| formula | space group | case | method | remark | surface energy [J/m2] |
|---|---|---|---|---|---|
| (001) Cs3TiS3 surface | Cmce | - | r2SCAN | - | 0.18 |
| (01-12) Ba23HgSb8(BO3)8 surface | P3m1 | - | r2SCAN | - | 0.63 |
| (001) Tl4Sr5O7 surface | P21/m | - | r2SCAN | - | 0.07 |
| (20-1) Fe3Al8 surface | C2/c | - | r2SCAN | - | 1.70 |
| (01-12) Mn2CoAs3 surface | R-3m | - | r2SCAN | - | 0.93 |
| Ba4Sm2Cu5TaO14 | P4/mbm | (001) surface | r2SCAN | - | 1.34 |
| (201) Zn2PdO4 surface | Cmmm | - | r2SCAN | - | 1.04 |
| LaCu3S3 | R-3c | (11-20) surface | r2SCAN+rVV10 | - | 0.71 |
| Sb4OS3Br4 | P1 | (100) surface | r2SCAN | - | 0.09 |
| NaTh2Ga2Ge2N2 | P-3m1 | (0001) surface | r2SCAN+rVV10 | - | 0.51 |
| (001) ordered W0.5Mo0.5O3 surface | P21 | - | r2SCAN+U+rVV10 | - | 0.46 |
| (10-10) Ba3Ta6Si4O26 surface | P-62m | - | r2SCAN | perhaps lowered by a distortion | 1.52 |